DFT results

## beta-Si3N4 (P63/m), Re on Si's site, net spin 1 μB at charge -4 and 2 μB at charge -5, in a metastable form at charge -5
hybrid DFT (HSE06) results
remark: one charge is never the lowest (negative U); an unsure charge correction; one charge would lose its carrier to a band; such barriers missed their lab check, and real ones can be far lower
classical e⁻ capture barrier (CCD curve crossing, q_initial = -4): 0.33 eV
nonradiative electron capture barrier in the Marcus approximation, charge state -4 before capture: 0.31 eV

## monoclinic HfO2, Te_O, O site surrounded by 4 Hf atoms averaging 2.20 Å away, m_tot(q = +3) = 1 μB, m_tot(q = +2) = 0 μB, q = +2 not in its ground-state configuration
hybrid DFT (HSE06) results
remark: it has rearranged away from the named sites; one charge is never the lowest (negative U); the host also self-traps holes; such barriers missed their lab check, and real ones can be far lower
hole capture barrier E_b (classical, CCD, initial charge state q = +2): 0.43 eV
activation barrier for capture of a hole at charge +2, Marcus model: 0.25 eV

## diamond cubic Si, B_i, M_tot = 1 μ_B at q = 0, M_tot = 0 μ_B at q = -1
HISS results
remark: one charge is never the lowest (negative U); from an extrapolated curve; such barriers missed their lab check, and real ones can be far lower
hole capture barrier E_b (classical, CCD, initial charge state q = -1): 0.64 eV

## ZnGaInO4 (P2/m), Li_Zn, cation-ordered cell, M = 2 μB at charge +1, M = 1 μB at charge 0
hybrid DFT (HSE06) results
remark: the carrier changes its orbital on the way; from an extrapolated curve; such barriers missed their lab check, and real ones can be far lower
classical e⁻ capture barrier (CCD curve crossing, q_initial = +1): 0.52 eV
nonradiative electron capture barrier in the Marcus approximation, charge state +1 before capture: 0.78 eV
hole capture barrier E_b (classical, CCD, initial charge state q = 0): 0.14 eV
activation barrier for capture of a hole at charge 0, Marcus model: 0.16 eV

## α-quartz SiO2, Ir_i, total spin moment of 2 μB in the +1 charge state and 1 μB in the 0 charge state, with a metastable structure in the +1 charge state
hybrid DFT (HSE06) results
remark: from an extrapolated curve; such barriers missed their lab check, and real ones can be far lower
hole capture barrier E_b (classical, CCD, initial charge state q = 0): 2.08 eV

## wurtzite GaN (P63mc), vacancy of Ga next to interstitial H, net spin 1 μB at charge -1 and 0 μB at charge -2
DFT (r2SCAN) results
remark: from an extrapolated curve; such barriers missed their lab check, and real ones can be far lower
hole capture barrier E_b (classical, CCD, initial charge state q = -2): 1.01 eV

## beta-Ga2O3, Hg_Ga, gallium site having 6 oxygen neighbours, mean distance 2.00 Å, excess of spin-up over spin-down worth 1 μB at charge 0 and 0 μB at charge -1
HISS results
remark: such barriers missed their lab check, and real ones can be far lower
classical e⁻ capture barrier (CCD curve crossing, q_initial = 0): 0.89 eV
nonradiative electron capture barrier in the Marcus approximation, charge state 0 before capture: 1.04 eV

## sapphire (Al2O3), Rh_Al, M_tot = 1 μ_B at q = -1, M_tot = 2 μ_B at q = -2
DFT (r2SCAN) results
remark: such barriers missed their lab check, and real ones can be far lower
classical e⁻ capture barrier (CCD curve crossing, q_initial = -1): 0.01 eV
nonradiative electron capture barrier in the Marcus approximation, charge state -1 before capture: 0.01 eV
activation barrier for capture of a hole at charge -2, Marcus model: 2.33 eV

## 4H-SiC, Co_i, total spin moment of 2 μB in the +1 charge state and 1 μB in the 0 charge state, with a metastable structure in the +1 charge state
HISS results
remark: one charge is never the lowest (negative U); from an extrapolated curve; such barriers missed their lab check, and real ones can be far lower
hole capture barrier E_b (classical, CCD, initial charge state q = 0): 1.70 eV

## zinc-blende InP, Ga_P, M_tot = 3 μ_B at q = +1, M_tot = 2 μ_B at q = 0
HISS results
remark: the same atoms are lower as another defect; the spin is unsure; from an extrapolated curve; such barriers missed their lab check, and real ones can be far lower
classical e⁻ capture barrier (CCD curve crossing, q_initial = +1): 0.35 eV

## monoclinic ZrO2 (P21/c), V_O, oxygen site having 4 zirconium neighbours, mean distance 2.21 Å, excess of spin-up over spin-down worth 0 μB at charge 0 and 1 μB at charge -1
DD-r²SCAN results
remark: from an extrapolated curve; such barriers missed their lab check, and real ones can be far lower
classical e⁻ capture barrier (CCD curve crossing, q_initial = 0): 0.00 eV
nonradiative electron capture barrier in the Marcus approximation, charge state 0 before capture: 0.00 eV